Crystal	Space group	Functional	Result
Cs2GeS3	C2/m	r2SCAN+rVV10	m*$_{DOS}$ (electrons) 2.2 m₀; effective density of states in the conduction band at 300 K 8.1e+19 cm^-3; energy difference between the first and second conduction bands 0.46 eV; hole mass 3.6 m₀; DOS effective mass m*$_{DOS}$ (holes) 3.5 m₀; N$_{V}$ (300 K) 1.6e+20 cm^-3
Sr2La2O5	Cmce	r2SCAN	m*$_{DOS}$ (electrons) 1.7 m₀; effective density of states in the conduction band at 300 K 5.7e+19 cm^-3; energy difference between the first and second conduction bands 0.56 eV; hole mass 2.2 m₀; DOS effective mass m*$_{DOS}$ (holes) 4.5 m₀; N$_{V}$ (300 K) 2.4e+20 cm^-3
rhombohedral Cs$_{2}$KAl$_{3}$F$_{12}$	R$\bar{3}$m	r2SCAN	m*$_{DOS}$ (electrons) 0.50 m₀; effective density of states in the conduction band at 300 K 8.8e+18 cm^-3; energy difference between the first and second conduction bands 1.76 eV; hole mass 18 m₀; DOS effective mass m*$_{DOS}$ (holes) 28 m₀; N$_{V}$ (300 K) 3.7e+21 cm^-3
HgZrF6	Fm-3m	r2SCAN	m*$_{DOS}$ (electrons) 1.8 m₀; effective density of states in the conduction band at 300 K 6e+19 cm^-3; energy difference between the first and second conduction bands 2.23 eV; hole mass 1.2 m₀; DOS effective mass m*$_{DOS}$ (holes) 11 m₀; N$_{V}$ (300 K) 9.3e+20 cm^-3
orthorhombic CaMnOS	Cmc2$_{1}$	r2SCAN	m*$_{DOS}$ (electrons) 1.8 m₀; effective density of states in the conduction band at 300 K 5.9e+19 cm^-3; energy offset of the next same-spin conduction band 0.02 eV; hole mass 3.3 m₀; DOS effective mass m*$_{DOS}$ (holes) 8.4 m₀; N$_{V}$ (300 K) 6.1e+20 cm^-3
orthorhombic KPbCr$_{2}$F$_{9}$	Pnma	r2SCAN+U	m*$_{DOS}$ (electrons) 3.7 m₀; effective density of states in the conduction band at 300 K 1.8e+20 cm^-3; energy offset of the next same-spin conduction band 0.00 eV; separation between E$_{c}$↑ and E$_{c}$↓ 0.06 eV; hole mass 13 m₀; DOS effective mass m*$_{DOS}$ (holes) 13 m₀
trigonal KMgAlH$_{6}$	P312	r2SCAN	m*$_{DOS}$ (electrons) 0.53 m₀; effective density of states in the conduction band at 300 K 9.7e+18 cm^-3; energy difference between the first and second conduction bands 1.15 eV; hole mass 3.2 m₀; DOS effective mass m*$_{DOS}$ (holes) 5.4 m₀; N$_{V}$ (300 K) 3.2e+20 cm^-3
KNpO4	P21/c	r2SCAN	m*$_{DOS}$ (electrons) 40 m₀; effective density of states in the conduction band at 300 K 6.3e+21 cm^-3; energy difference between the first and second conduction bands 0.00 eV; hole mass 2.4 m₀; DOS effective mass m*$_{DOS}$ (holes) 3.0 m₀; N$_{V}$ (300 K) 1.3e+20 cm^-3
NaMgAlCl6	P-31c	r2SCAN	m*$_{DOS}$ (electrons) 0.51 m₀; effective density of states in the conduction band at 300 K 9e+18 cm^-3; energy difference between the first and second conduction bands 0.37 eV; hole mass 4.7 m₀; DOS effective mass m*$_{DOS}$ (holes) 9.4 m₀; N$_{V}$ (300 K) 7.3e+20 cm^-3
InN	F-43m	HSE06 + SOC	m*$_{DOS}$ (electrons) 0.052 m₀; effective density of states in the conduction band at 300 K 3e+17 cm^-3; hole mass 1.0 m₀; DOS effective mass m*$_{DOS}$ (holes) 2.2 m₀; N$_{V}$ (300 K) 8.3e+19 cm^-3
trigonal Mg$_{2}$ZnSb$_{2}$	P3m1	r2SCAN	m*$_{DOS}$ (electrons) 0.64 m₀; effective density of states in the conduction band at 300 K 1.3e+19 cm^-3; energy difference between the first and second conduction bands 1.50 eV; hole mass 0.70 m₀; DOS effective mass m*$_{DOS}$ (holes) 1.9 m₀; N$_{V}$ (300 K) 6.5e+19 cm^-3
monoclinic Ga$_{4}$SiO$_{8}$	C2/m	r2SCAN	m*$_{DOS}$ (electrons) 0.32 m₀; effective density of states in the conduction band at 300 K 4.6e+18 cm^-3; energy difference between the first and second conduction bands 2.36 eV; hole mass 5.7 m₀; DOS effective mass m*$_{DOS}$ (holes) 7.5 m₀; N$_{V}$ (300 K) 5.2e+20 cm^-3
orthorhombic C$_{5}$H$_{5}$Cs	Pnma	r2SCAN+rVV10	m*$_{DOS}$ (electrons) 1.8 m₀; effective density of states in the conduction band at 300 K 5.9e+19 cm^-3; energy difference between the first and second conduction bands 0.02 eV; hole mass 6.3 m₀; DOS effective mass m*$_{DOS}$ (holes) 17 m₀; N$_{V}$ (300 K) 1.8e+21 cm^-3
monoclinic Al$_{2}$GeO$_{4}$(OH)$_{2}$	C2/c	r2SCAN	m*$_{DOS}$ (electrons) 0.45 m₀; effective density of states in the conduction band at 300 K 7.6e+18 cm^-3; energy difference between the first and second conduction bands 1.43 eV; hole mass 10 m₀; DOS effective mass m*$_{DOS}$ (holes) 26 m₀; N$_{V}$ (300 K) 3.2e+21 cm^-3
trigonal NaSnSbTe$_{3}$	P3m1	r2SCAN+rVV10	m*$_{DOS}$ (electrons) 0.22 m₀; effective density of states in the conduction band at 300 K 2.5e+18 cm^-3; energy difference between the first and second conduction bands 0.34 eV; hole mass 0.56 m₀; DOS effective mass m*$_{DOS}$ (holes) 1.4 m₀; N$_{V}$ (300 K) 4e+19 cm^-3
orthorhombic SrCo(AsO$_{4}$)(OH)	P2$_{1}$2$_{1}$2$_{1}$	r2SCAN+U	m*$_{DOS}$ (electrons) 0.48 m₀; effective density of states in the conduction band at 300 K 8.3e+18 cm^-3; energy offset of the next same-spin conduction band 0.30 eV; hole mass 6.8 m₀; DOS effective mass m*$_{DOS}$ (holes) 16 m₀; N$_{V}$ (300 K) 1.6e+21 cm^-3
CsRbSiOSeS	C2/m	r2SCAN+rVV10	m*$_{DOS}$ (electrons) 0.39 m₀; effective density of states in the conduction band at 300 K 6e+18 cm^-3; energy difference between the first and second conduction bands 1.06 eV; hole mass 7.5 m₀; DOS effective mass m*$_{DOS}$ (holes) 12 m₀; N$_{V}$ (300 K) 1e+21 cm^-3
Hg3AsS4Br	P63mc	r2SCAN	m*$_{DOS}$ (electrons) 0.68 m₀; effective density of states in the conduction band at 300 K 1.4e+19 cm^-3; energy difference between the first and second conduction bands 0.45 eV; hole mass 1.9 m₀; DOS effective mass m*$_{DOS}$ (holes) 7.0 m₀; N$_{V}$ (300 K) 4.6e+20 cm^-3
triclinic CuGaI$_{3}$Br	P1	r2SCAN+rVV10	m*$_{DOS}$ (electrons) 0.93 m₀; effective density of states in the conduction band at 300 K 2.3e+19 cm^-3; energy difference between the first and second conduction bands 1.50 eV; hole mass 2.2 m₀; DOS effective mass m*$_{DOS}$ (holes) 3.5 m₀; N$_{V}$ (300 K) 1.6e+20 cm^-3
AgCO2	P21/c	r2SCAN	m*$_{DOS}$ (electrons) 7.1 m₀; effective density of states in the conduction band at 300 K 4.8e+20 cm^-3; energy difference between the first and second conduction bands 0.00 eV; hole mass 3.2 m₀; DOS effective mass m*$_{DOS}$ (holes) 10 m₀; N$_{V}$ (300 K) 8.3e+20 cm^-3
cubic Cd$_{4}$Te$_{3}$Se	P$\bar{4}$3m	r2SCAN+rVV10	m*$_{DOS}$ (electrons) 0.094 m₀; effective density of states in the conduction band at 300 K 7.2e+17 cm^-3; energy difference between the first and second conduction bands 1.78 eV; hole mass 0.63 m₀; DOS effective mass m*$_{DOS}$ (holes) 1.8 m₀; N$_{V}$ (300 K) 6e+19 cm^-3
monoclinic Na$_{2}$TiSnCl$_{8}$	P2/m	r2SCAN+rVV10	m*$_{DOS}$ (electrons) 6.0 m₀; effective density of states in the conduction band at 300 K 3.7e+20 cm^-3; energy difference between the first and second conduction bands 0.09 eV; hole mass 0.42 m₀; DOS effective mass m*$_{DOS}$ (holes) 1.2 m₀; N$_{V}$ (300 K) 3.5e+19 cm^-3
Sb8Se3S9	P-1	r2SCAN+rVV10	m*$_{DOS}$ (electrons) 1.2 m₀; effective density of states in the conduction band at 300 K 3.5e+19 cm^-3; energy difference between the first and second conduction bands 0.00 eV; hole mass 1.4 m₀; DOS effective mass m*$_{DOS}$ (holes) 2.0 m₀; N$_{V}$ (300 K) 7.3e+19 cm^-3
monoclinic Cs$_{2}$BaPb$_{2}$Se$_{4}$	C2/m	r2SCAN+rVV10	m*$_{DOS}$ (electrons) 0.60 m₀; effective density of states in the conduction band at 300 K 1.2e+19 cm^-3; energy difference between the first and second conduction bands 0.83 eV; hole mass 1.2 m₀; DOS effective mass m*$_{DOS}$ (holes) 2.2 m₀; N$_{V}$ (300 K) 8.3e+19 cm^-3
orthorhombic Ba$_{3}$Sb$_{2}$O	Pbam	r2SCAN+rVV10	m*$_{DOS}$ (electrons) 1.9 m₀; effective density of states in the conduction band at 300 K 6.8e+19 cm^-3; energy difference between the first and second conduction bands 0.00 eV; hole mass 0.87 m₀; DOS effective mass m*$_{DOS}$ (holes) 1.3 m₀; N$_{V}$ (300 K) 3.9e+19 cm^-3
trigonal PbHgNpBr$_{6}$	P$\bar{3}$1c	r2SCAN+rVV10	m*$_{DOS}$ (electrons) 21 m₀; effective density of states in the conduction band at 300 K 2.4e+21 cm^-3; energy offset of the next same-spin conduction band 0.00 eV; hole mass 2.0 m₀; DOS effective mass m*$_{DOS}$ (holes) 1.8 m₀; N$_{V}$ (300 K) 5.8e+19 cm^-3
tetragonal CuGaGeTe$_{4}$	I$\bar{4}$	r2SCAN+rVV10	m*$_{DOS}$ (electrons) 0.43 m₀; effective density of states in the conduction band at 300 K 7.1e+18 cm^-3; energy difference between the first and second conduction bands 0.62 eV; hole mass 0.38 m₀; DOS effective mass m*$_{DOS}$ (holes) 0.98 m₀; N$_{V}$ (300 K) 2.4e+19 cm^-3
orthorhombic NaMgAsO$_{4}$	Pnma	r2SCAN	m*$_{DOS}$ (electrons) 0.45 m₀; effective density of states in the conduction band at 300 K 7.5e+18 cm^-3; energy difference between the first and second conduction bands 1.24 eV; hole mass 6.3 m₀; DOS effective mass m*$_{DOS}$ (holes) 13 m₀; N$_{V}$ (300 K) 1.2e+21 cm^-3
orthorhombic Na$_{2}$NiFeF$_{7}$	Imma	r2SCAN+U	m*$_{DOS}$ (electrons) 23 m₀; effective density of states in the conduction band at 300 K 2.8e+21 cm^-3; energy offset of the next same-spin conduction band 0.00 eV; separation between E$_{c}$↑ and E$_{c}$↓ 2.32 eV; hole mass 3.7 m₀; DOS effective mass m*$_{DOS}$ (holes) 5.8 m₀
orthorhombic Cu$_{3}$O$_{2}$(PO$_{4}$)	Cmc2$_{1}$	r2SCAN	m*$_{DOS}$ (electrons) 12 m₀; effective density of states in the conduction band at 300 K 1.1e+21 cm^-3; energy offset of the next same-spin conduction band 0.00 eV; hole mass 8.8 m₀; DOS effective mass m*$_{DOS}$ (holes) 8.5 m₀; N$_{V}$ (300 K) 6.2e+20 cm^-3
RbPrHP3O10	P-1	r2SCAN	m*$_{DOS}$ (electrons) 0.55 m₀; effective density of states in the conduction band at 300 K 1e+19 cm^-3; energy difference between the first and second conduction bands 0.31 eV; hole mass 8.3 m₀; DOS effective mass m*$_{DOS}$ (holes) 6.5 m₀; N$_{V}$ (300 K) 4.1e+20 cm^-3
FrLa3F10	Fm-3m	r2SCAN	m*$_{DOS}$ (electrons) 3.8 m₀; effective density of states in the conduction band at 300 K 1.9e+20 cm^-3; energy difference between the first and second conduction bands 0.18 eV; hole mass 14 m₀; DOS effective mass m*$_{DOS}$ (holes) 17 m₀; N$_{V}$ (300 K) 1.8e+21 cm^-3